Computed values

Formula & Space group & Case & Method & Remark & Result \\
\hline
CsO & Cmce & +2.25% uniaxial strain along [010] & r²SCAN & - & static permittivity 9 \\
Sc2HfC2 & Immm & - & GGA-PBEsol & - & volume 15 Å³/atom \\
InGa2AlSb4 & Amm2 & - & r2SCAN+D4 & - & hole mass (harmonic mean over directions) 0.077 m_e \\
cubic CdO2 & Pa-3 & -2.4% biaxial strain in the (110) plane & PET-OMAD-S (machine-learned potential) & - & volume 12 Å³/atom \\
Pd2AgZn & P4/mmm & lattice parameters set to Au2AgZn values & GGA-PBEsol & - & resistivity from phonons at 300 K (in the basal plane) 3.825 μΩ cm; resistivity from phonons at 300 K (along c) 3.894 μΩ cm; electron-phonon coupling constant λ 0.137; electrons' mean free path at 300 K 33.66 nm \\
InTa3B8 & P6/mmm & - & r2SCAN-L & doubtful: it includes the strain energy of another functional's geometry & energy of formation -0.4 eV/atom \\
MoTaC2 & P63/mmc & - & r²SCAN & - & density of states within about 0.2 eV of the Fermi level 0.435 states/eV per atom \\
NiAu2Ga & Pmmm & - & GGA-PBEsol & - & energy of formation 0.0 eV/atom \\
LaNi3Cu2 & P6/mmm & - & WC & - & density of states within about 0.4 eV of the Fermi level 0.706 states/eV per atom \\
RaS2 & C2/c & - & HISS & doubtful & mean electron mass 0.49 m_e \\
SrCaSF2 & I4mm & superlattice with 1/1 periodicity & MGGAC & doubtful & hole mass (harmonic mean over directions) 1.072 m_e \\
NbTiFe & Imma & - & optB88-vdW & - & net moment 0.3 μB/atom \\